crystal; space group; system; method; remark; result
Au6Si; P4/mmm; neutral V_Si center, Si-rich environment, 28 atoms per supercell; hybrid DFT (HSE06); doubtful: it includes the strain energy of another functional's geometry; E_form 0.5 eV
Ga2Ti2O7; P21/c; (010) surface, 4.9 Å film; DFT (r2SCAN); -; calculated minimum direct energy gap 3.260 eV